Simulation summary

- a-HfO₂ slab with 6.7 surface OH per nm², reaction O-H* + GaMe3 → O-GaMe2* + CH4 (GaMe3 = trimethylgallium) at a full inhibitor layer of (dimethylamino)trimethylsilane (bound by SiMe3(NMe2) + H* → SiC3H9* + C2H7N; 2.5 per nm²), 1.19 nm² supercell, gas pressure 10 Pa: transition-state theory on optB88-vdW//r²SCAN+rVV10 (remark: not checked against measurements; one patch of a glass that a learned potential made; with estimated vibrations) Arrhenius activation energy Ea with the adsorbed state as initial state, T = 250 °C 0.55 eV, log10 of the surface reaction rate constant relative to the adsorbed state, k in s⁻¹, T = 250 °C 7.9, log10 of the backward rate constant (s⁻¹) at 250 °C -4.9, log10 k in s⁻¹ for the product desorption step at 250 °C 12.9, decadic logarithm of the reaction probability per incident molecule at 250 °C -6.2
- amorphous SiO2 with 4.1 OH per nm², reaction [C10H22Si]H* + RuO4 → [C10H22Si]ORuO2(OH)* at a full inhibitor layer of (dimethylamino)dimethyl(octyl)silane (bound by SiMe2(nOct)(NMe2) + H* → SiC10H23* + C2H7N; 2.8 per nm²), less one molecule per cell,, 1.45 nm² cell, gas at 10 Pa: transition-state theory on optB88-vdW//r²SCAN+rVV10 (remark: not checked against measurements; one patch of a glass that a learned potential made; the reference layer relaxed to a lower form; the slab has a lower form; with estimated vibrations) Arrhenius activation energy Ea with the adsorbed state as initial state, T = 250 °C 0.93 eV, log10 of the surface reaction rate constant relative to the adsorbed state, k in s⁻¹, T = 250 °C 3.6, log10 of the backward rate constant (s⁻¹) at 250 °C 0.3, decadic logarithm of the reaction probability per incident molecule at 250 °C -7.9
- bare Ru(0001), (cyclopentadienyl)tris(dimethylamido)hafnium adsorbed on a full inhibitor layer of benzenethiol (bound by PhSH → C6H5S* + ½ H2; 1.9 per nm²), less one molecule per cell,, 1.57 nm² cell, gas at 10 Pa: transition-state theory on r²SCAN+rVV10 (remark: not checked against measurements; the inhibitors move aside, over an unknown barrier; with estimated vibrations) log10 of the equilibrium fractional coverage by the intact molecule at 250 °C, ignoring reactions 0.0
- clean (100) surface of TiN, reaction RuCpEt(CO)2 → RuC9H10O2* (in which its C bonds to the surface's N; RuCpEt(CO)2 = dicarbonyl(cyclopentadienyl)(ethyl)ruthenium), slab cell with a surface area of 1.16 nm²: r²SCAN+rVV10 newly formed C-N bond length in the product 1.39 Å
- clean Cu(111) surface, H2 adsorbed on a full inhibitor layer of 1,3-dimethylimidazol-2-ylidene (bound by IMe → C5H7N2* + ½ H2; 3.4 per nm²), slab cell with a surface area of 1.48 nm²: optB88-vdW//r²SCAN+rVV10 (remark: r2SCAN+rVV10 missed its lab check on layers' densities and losses) adsorption energy of the intact molecule, negative when bound -0.09 eV
- clean W(110) surface, reaction Ru(acac)3 → Ru(acac)2* + acac* (Ru(acac)3 = tris(acetylacetonato)ruthenium), 1.48 nm² supercell, gas pressure 10 Pa: transition-state theory on r²SCAN+rVV10 (remark: this method missed its lab check on sticking probabilities; a higher saddle may lie on the way; a lower path may exist; a structure isn't fully relaxed) log10 of the backward rate constant (s⁻¹) at 250 °C 3.3